DFT results

With harmonic transition-state theory on RPBE//rev-vdW-DF2, we obtain for H elimination from adsorbed Ir(hfac)(CO)$_{2}$, Ir(hfac)(CO)$_{2}$* → Ir(CF$_{3}$C(O)CC(CF$_{3}$)O)(CO)$_{2}$* + H*, on Ir(111) at an Zn precoverage of 15.5 nm⁻² (1.61 nm² cell, hfac: hexafluoroacetylacetonate) (remark: may be too fast, as any rise to the separated fragments isn't counted) a log10 γ at 300 °C, γ = reaction probability per gas-surface collision of -33.1. Calculations on HCHO* decomposition to HCO* + H* over Rh(111) in the presence of coadsorbed ethylcyclopentadienyl (EtCp) at 1.9 nm⁻² (surface cell area 1.57 nm²) with rev-vdW-DF2 (remark: this method missed its lab check on clean surfaces' barriers; any barrier to entering the layer is left out) yield an E$_{TS}$ − E(gas-phase reactant) of -0.92 eV. With rev-vdW-DF2, we obtain for platinum incorporated substitutionally at one lattice site 5.2 Å into ferromagnetic nickel from its (100) surface a perpendicular height of platinum measured from the outermost atoms of the clean surface of -5.16 angstrom, a shift of Pt from its lattice site of 0.04 angstrom, a d$_{min}$(Pt–Ni) of 2.51 angstrom, a Bader charge on Pt of -0.53 e, a shift in the total slab moment of -0.2 μ_B and a largest shift in a host atom's position of 0.09 angstrom. Calculations on the Hf$_{Al}$ defect in ordered Ga$_{0.75}$Al$_{0.25}$P (P$\bar{4}$3m) (ordered phase of the alloy) with DD-RSH-CAM (remark: this method missed its lab check) yield a most positive stable charge state of 1 e.